DFT results

Ga7AlTeSe7 (P3m1), -0.5% uniaxial strain along [1-100]
functional: DFT (LDA)
calculated E_gap: 0.5 eV

CoMgCl₃I (P1)
functional: DFT (LDA)
net magnetic moment μ: 0.5 μ_B/atom